Calculated properties

[r2SCAN+rVV10] Ge(100)-(2×1), with one Cl on each dimer atom, etch step (*Ge)2GeCl2 + Cl(g) → (*Ge)GeCl3 + *Ge• (Cl• breaking the Ge-Ge back bond; once the site has reacted with 1 Cl2), 1.28 nm² cell (remark: includes the strain of a crowded layer; the path was followed in a higher electronic state): length of the new Ge-Cl bond in the product = 2.16 Å